With r²SCAN+SOC, we obtain for Pd5Au4Bi (110) (P4/mmm) (7.1 Å film) an electronic density of states near the Fermi level (within about 0.2 eV) of 0.586 states/eV per atom.
With mTASK, we obtain for the (10-10) surface of Zr2Ni4GaSb (P-3m1) (3.6 Å film) a work function of 2.81 eV.
Calculations on TiMoSi (P-62m) with r2SCAN yield an electronic density of states near the Fermi level (within about 0.2 eV) of 0.857 states/eV per atom.
With PBEsol, we obtain for Cs4IrO4 (010) (C2/m) (6.7 Å film) an electron affinity (EA) of 0.87 eV.
Calculations on Sc3Au2Cu (110) (P4/mmm) (4.7 Å film) with r2SCAN yield an electronic density of states near the Fermi level (within about 0.2 eV) of 0.786 states/eV per atom.
Calculations on a (100) slab of TiMo2Al2 (about 10 Å thick (on the ordered crystal's own axes), with Pt for the outermost Al) with HISS yield an electronic density of states near the Fermi level (within about 0.2 eV) of 0.526 states/eV per atom.
With PBEsol, we obtain for WTi3Mo2C6 (100) (C2/m) (4.6 Å film) a specific surface energy of 3.39 J m⁻².
With B3LYP, we obtain for a neutral vacant boron site (Va(B)) in Al2GaB3N6 (P31m) (36-atom cell) (remark: doubtful: the moment doesn't fit the electron count, so bands are partly filled on this k-mesh) a calculated width of the largest electronic gap close to E_F of 3.822 eV, a calculated occupied-unoccupied gap of 0.000 eV, a total magnetic moment per cell of 1.5 μB and a maximum site-projected spin moment of 0.436 μB.
With HSE06, we obtain for HfZr2TiSi4O16 (P-4m2) an E_f of -3.24 eV atom⁻¹.
With SevenNet-l3i5 (machine-learned potential), we obtain for iron on the copper site (Fe(Cu)) in CuPN2 (I-42d) (1 in 8) a substitution energy of 0.57 eV.
Calculations on Ta3Nb13 (Amm2) with HSE06 yield an electronic density of states near the Fermi level (within about 0.4 eV) of 1.142 states/eV per atom.
With r2SCAN, we obtain for a neutral Ge vacancy (8-fold site) in CaZn4Ge3 (P4/mmm) (32-atom cell, from the pure elements) (remark: doubtful) a defect formation enthalpy ΔH_f of 0.34 eV.
With HSE06, we obtain for a neutral vacant oxygen site (Va(O)) (site 3 of 6) in MgCd3Zn2O6 (Pm) (24-atom cell) a calculated width of the largest electronic gap close to E_F of 1.729 eV and a calculated occupied-unoccupied gap of 1.729 eV.
Calculations on the (101) surface of Y3ScAg2 (P4/mmm) (13.6 Å film) with PBEsol yield an electronic density of states near the Fermi level (within about 0.2 eV) of 1.271 states/eV per atom.
With mTASK, we obtain for RbNaHg2Br6 (11-20) (R-3) (10.7 Å film) an electron affinity (EA) of 3.26 eV.
Calculations on Ti3VC2N2 (010) (Cm) (7.4 Å film) with HISS yield an electronic density of states near the Fermi level (within about 0.2 eV) of 0.271 states/eV per atom.